formula & system & theory & remark & ionization potential [eV] \\
\hline
MoSeTe & 2D sheet & PBE & - & 5.0 \\
MgCaCl4 & 2D sheet & PW91 & - & 8.3 \\
HfSe2 & sheet, +1% biaxial strain in its plane & BLYP & - & 6.1 \\
PbI2 (plumbous iodide) & 2D sheet, +2% biaxial strain in its plane & PBEsol & - & 6.4 \\
SnSb2S2Te2 & sheet, -0.5% biaxial strain in its plane & PBEsol & doubtful & 4.6 \\
Zn2NBr & 2D sheet, +2% biaxial strain in its plane & LDA & doubtful & 4.4 \\
MnBi2Se2Te2 & 2D sheet & WC & - & 5.0 \\
WMoSe4 & 2D sheet, +1.5% uniaxial strain in its plane, at right angles to a shortest lattice vector & HSE06@PBE & - & 5.4 \\
NbSeI2 & 2D sheet, +1.2% biaxial strain in its plane & PBE & - & 5.2 \\
MoSe2 & sheet & PBEsol & - & 5.4 \\
ZrPtSe2Te2 & 2D sheet, -1.5% biaxial strain in its plane & r2SCAN & doubtful & 4.8 \\
SnZrF6 & sheet, +0.5% biaxial strain in its plane & PBE & - & 7.0 \\
Cd5SnO6 & 2D sheet & PBE & doubtful & 4.3 \\
SnPt2S6 & 2D sheet & PBE & - & 6.2 \\
WMo2S6 & 2D sheet, +0.8% biaxial strain in its plane & rev-vdW-DF2 & - & 5.8 \\
MnBi2S4 & 2D sheet & LDA & - & 5.9 \\
CdBiSbTe4 & 2D sheet & PBEsol & - & 5.0 \\
InS (indium(II) sulfide) & 2D sheet, +3% biaxial strain in its plane & r2SCAN & - & 6.5 \\
Si3C5 & 2D sheet & PBEsol & doubtful & 4.8 \\
CuCl (copper monochloride) & 2D sheet & HSE06 & - & 6.7 \\
HfZr3Se6S2 & 2D sheet & PBE & - & 5.5 \\
Mo4S6TeSe & sheet, +3% biaxial strain in its plane & PBE & doubtful & 5.8 \\
BiSbS3 & sheet & HSEsol & - & 6.4 \\
SnAsSe & sheet & r2SCAN & - & 6.1 \\